formula  space group  method  remark  energy of mixing from Fe3Pt and Cu3Pt in the Pm-3m structure [meV/atom]
FeCu₂Pt  P4/mmm  BEEF-vdW  doubtful: the cell and its end members may not have kept one structure  83.25
FeCu₅Pt₂  I4/mmm  EAM (force field)  not the ground state; doubtful: the cell and its end members may not have kept one structure  3.271